Within GGA-PBE, Ba<sub>2</sub>TiNbS<sub>6</sub> [P-3m1, no. 164] (uniaxially strained by -2.4% along [1-100]) (remark: doubtful) is found to have a density of states within about 0.2 eV of the Fermi level of 0.110 states/eV per atom.

PdNi<sub>3</sub>Ge<sub>4</sub> [Pm, no. 6] (uniaxially strained by -2.25% along [001]) was studied in r²SCAN, where its density of states within about 0.2 eV of the Fermi level equals 0.259 states/eV per atom.

W<sub>6</sub>RuPt [P4/mmm, no. 123] was studied in GGA-PBE, where its density of states within about 0.2 eV of the Fermi level equals 0.915 states/eV per atom.

Within GGA-PBEsol, TlIn2 [P6/mmm] (on the lattice of TlBi2) (remark: doubtful) is found to have a density of states within about 0.2 eV of the Fermi level of 0.529 states/eV per atom and a mean Fermi velocity of 9.131 10⁵ m/s.

lanthanum monoarsenide (LaAs) [Fm-3m, no. 225] (keeping the LaP lattice) was studied in RPBE (remark: doubtful), where its density of states within about 0.2 eV of the Fermi level equals 0.095 states/eV per atom.

NiSi2 [Fm-3m] (at 8 GPa) was studied in r²SCAN, where its density of states within about 0.2 eV of the Fermi level equals 0.262 states/eV per atom and its mean Fermi velocity equals 6.538 10⁵ m/s.

Cs<sub>2</sub>AuF<sub>4</sub> [I4/mmm, no. 139] was studied in LDA, where its density of states within about 0.2 eV of the Fermi level equals 0.362 states/eV per atom.

Within r²SCAN, MnFe<sub>2</sub>Pt [Pmm2, no. 25] (+2% equibiaxial strain in (100)) is found to have a density of states within about 0.2 eV of the Fermi level of 0.568 states/eV per atom, a spin polarisation near the Fermi level of -50.24 % and a largest spin moment on one atom of 3.727 μB.

Within GGA-PBEsol, PtFe<sub>5</sub> [P-3m1, no. 164] is found to have a density of states within about 0.2 eV of the Fermi level of 1.134 states/eV per atom, a spin polarisation near the Fermi level of -41.16 % and a largest spin moment on one atom of 2.727 μB.

Within GGA-PBE, TiMo [Pm-3m, no. 221] is found to have a density of states within about 0.2 eV of the Fermi level of 1.792 states/eV per atom and an energy relative to the Cmmm structure of 48.03 meV/atom.

Within GGA-PBEsol, zinc-blende tantalum(III) nitride is found to have a density of states within about 0.2 eV of the Fermi level of 0.593 states/eV per atom and a mean Fermi velocity of 4.069 10⁵ m/s.

Within RPBE, FeTi2S2Se2 [C2/m] (at 20 GPa) is found to have a density of states within about 0.2 eV of the Fermi level of 0.411 states/eV per atom.

ordered NbW<sub>0.5</sub>Mo<sub>0.5</sub> [P2/m, no. 10] was studied in LDA, where its density of states within about 0.2 eV of the Fermi level equals 0.576 states/eV per atom, its mean Fermi velocity equals 6.835 10⁵ m/s, its shear modulus (Hill average) equals 89.16 GPa, its Young's modulus (Hill average) equals 239.2 GPa, its Poisson's ratio (Hill average) equals 0.342 and its longitudinal speed of sound in a polycrystal equals 5.531 km/s.

NaLaPb<sub>2</sub>O<sub>6</sub> [P4/mmm, no. 123] was studied in GGA-PBE (remark: doubtful), where its density of states within about 0.2 eV of the Fermi level equals 0.052 states/eV per atom.

Within GGA-PBE, ZrTi<sub>2</sub>Pb<sub>2</sub>Sn<sub>2</sub> [Fmmm, no. 69] is found to have a density of states within about 0.2 eV of the Fermi level of 0.810 states/eV per atom.

IrCoAl2 [P4/mmm] was studied in LDA, where its density of states within about 0.2 eV of the Fermi level equals 0.370 states/eV per atom, its mean Fermi velocity equals 3.495 10⁵ m/s and its largest spin moment on one atom equals 0.000 μB.

Within GGA-PBEsol, Cu<sub>2</sub>NF [P-4m2, no. 115] (P = 15 GPa) is found to have a density of states within about 0.2 eV of the Fermi level of 0.293 states/eV per atom and a mean Fermi velocity of 3.719 10⁵ m/s.

Within PBE+D3(BJ), BiVS<sub>2</sub>Se<sub>2</sub> [P3m1, no. 156] is found to have a density of states within about 0.2 eV of the Fermi level of 0.548 states/eV per atom, a spin polarisation near the Fermi level of -27.52 % and a largest spin moment on one atom of 0.782 μB.

Au<sub>2</sub>Zn [Fd-3m, no. 227] (keeping the Au<sub>2</sub>Pb lattice) was studied in WC, where its density of states within about 0.2 eV of the Fermi level equals 0.311 states/eV per atom.

VNb<sub>2</sub>TaC<sub>4</sub> [R3m, no. 160] was studied in r²SCAN, where its density of states within about 0.2 eV of the Fermi level equals 0.386 states/eV per atom.

Within LDA, CdI2-type platinum(IV) selenide is found to have a density of states within about 0.2 eV of the Fermi level of 0.257 states/eV per atom and a mean Fermi velocity of 4.773 10⁵ m/s.

TaNb<sub>2</sub>N<sub>3</sub> [Immm, no. 71] was studied in LAK, where its density of states within about 0.2 eV of the Fermi level equals 0.428 states/eV per atom.

Within rev-vdW-DF2, Sn<sub>4</sub>C<sub>3</sub>Ge [P3m1, no. 156] is found to have a density of states within about 0.2 eV of the Fermi level of 0.239 states/eV per atom.

NbSSe [P-3m1, no. 164] was studied in vdW-DF-cx, where its density of states within about 0.2 eV of the Fermi level equals 0.907 states/eV per atom.